| formula | system | theory | remark | thermodynamic threshold (T = 0 K) [eV] |
|---|---|---|---|---|
| the gas-phase dissociative ionization e⁻ + Bi(NH2)3 → Bi(NH2)2⁺ + NH2 + 2 e⁻ | - | B2GP-PLYP-D3(BJ)//ωB97X-D3(BJ) | not checked against measurements | 8.98 |
| gas-phase dissociative ionization e⁻ + SiMe3(tBu) → SiMe3 + tBu⁺ + 2 e⁻ | - | r2SCAN-D4//ωB97X-D3(BJ) | not checked against measurements | 9.88 |
| gas-phase electron-impact dissociative ionization SiH(OH)3 + e⁻ → H⁺ + Si(OH)3 + 2e⁻ | - | B2GP-PLYP-D3(BJ)//ωB97X-D3(BJ) | not checked against measurements | 17.62 |
| the gas-phase dissociative electron attachment e⁻ + Ga(O2CH)2 → Ga(O2CH) + O2CH⁻ | - | CCSD(T)//ωB97X-D3(BJ) | not checked against measurements | -1.09 |
| gas-phase dissociative ionization e⁻ + TeCl(NMe2) → TeCl⁺ + NMe2 + 2 e⁻ | - | ωB97M-V//ωB97X-D3(BJ) | not checked against measurements | 10.81 |
| the gas-phase dissociative ionization e⁻ + BMe(NMe2)2 → BMe(NMe2) + NMe2⁺ + 2 e⁻ | - | PBE0-D3(BJ)//ωB97X-D3(BJ) | not checked against measurements; a ground state's spin is unsure; the ion is taken intact, though it has a lower isomer | 13.13 |
| the gas-phase dissociative electron attachment e⁻ + SiH3(OPh) → SiH2(OPh)⁻ + H | - | B2GP-PLYP-D3(BJ)//ωB97X-D3(BJ) | not checked against measurements | 2.25 |
| gas-phase dissociative ionization e⁻ + Si(vinyl)F2 → Si(vinyl)F⁺ + F + 2 e⁻ | - | r2SCAN-D4//ωB97X-D3(BJ) | not checked against measurements | 13.77 |
| gas-phase ion-pair formation e⁻ + Sr(allyl) → Sr⁺ + allyl⁻ + e⁻ | - | PBE0-D3(BJ)//ωB97X-D3(BJ) | not checked against measurements | 6.85 |
| gas-phase dissociative electron attachment e⁻ + AlMe2Br → AlMe2⁻ + Br | - | CCSD(T)//ωB97X-D3(BJ) | not checked against measurements | 3.58 |
| dissociative electron capture by gaseous CH2BrI to give CHBrI⁻ and atomic hydrogen | - | ωB97M-V//ωB97X-D3(BJ) | not checked against measurements | 2.32 |
| the gas-phase dissociative ionization e⁻ + MoO2(acac) → MoO(acac) + O⁺ + 2 e⁻ | acac: acetylacetonato | PBE0-D3(BJ)//ωB97X-D3(BJ) | not checked against measurements; a ground state's spin is unsure | 20.16 |
| gas-phase dissociative electron attachment e⁻ + GeCl2(NMe3) → GeCl(NMe3)⁻ (as loosely held pieces) + Cl | - | PBE0-D3(BJ)//ωB97X-D3(BJ) | not checked against measurements | 3.68 |
| gas-phase dissociative electron attachment e⁻ + PH2(OEt) → PH2⁻ + OEt | - | PBE0-D3(BJ)//ωB97X-D3(BJ) | not checked against measurements; a structure keeps a stray imaginary mode | 2.02 |
| the gas-phase dissociative electron attachment e⁻ + TiCp(OMe)2 → Ti(OMe)2 + Cp⁻ | - | ωB97M-V//ωB97X-D3(BJ) | not checked against measurements | 2.24 |
| gas-phase dissociative ionization e⁻ + SnMe3(NHtBu) → SnMe2(NHtBu)⁺ + CH3 + 2 e⁻ | - | r2SCAN-D4//ωB97X-D3(BJ) | not checked against measurements | 8.55 |
| dissociative electron capture by gaseous GaFBr2 to give GaBr2⁻ and atomic fluorine | - | B2GP-PLYP-D3(BJ)//ωB97X-D3(BJ) | not checked against measurements | 2.03 |
| dissociative electron capture by gaseous MoO2F to give MoO2⁻ and atomic fluorine | - | B2GP-PLYP-D3(BJ)//ωB97X-D3(BJ) | not checked against measurements | 4.00 |
| gas-phase ion-pair dissociation e⁻ + GeCl4(NH3) → GeCl3(NH3)⁺ + Cl⁻ + e⁻ | - | B2GP-PLYP-D3(BJ)//ωB97X-D3(BJ) | not checked against measurements | 6.26 |
| dissociative electron attachment to gas-phase FeCl2(CO)2 yielding Cl⁻ and FeCl(CO)2 | - | B2GP-PLYP-D3(BJ)//ωB97X-D3(BJ) | not checked against measurements; a ground state's spin is unsure; spin-contaminated | -0.12 |
| gas-phase ion-pair dissociation e⁻ + ZnCl2(CO) → ZnCl(CO)⁺ + Cl⁻ + e⁻ | - | PBE0-D3(BJ)//ωB97X-D3(BJ) | not checked against measurements | 8.04 |
| gas-phase ion-pair formation e⁻ + AlH2(OSiMe3) → AlH2⁺ + OSiMe3⁻ + e⁻ | - | B2GP-PLYP-D3(BJ)//ωB97X-D3(BJ) | not checked against measurements | 9.96 |
| dissociative electron attachment to gas-phase NOI yielding O⁻ and NI | - | CCSD(T)//ωB97X-D3(BJ) | not checked against measurements | 4.02 |
| gas-phase dissociative ionization e⁻ + SiMe2(NHSiMe3) → SiMe(NHSiMe3) + CH3⁺ + 2 e⁻ | - | CCSD(T)//ωB97X-D3(BJ) | not checked against measurements | 11.90 |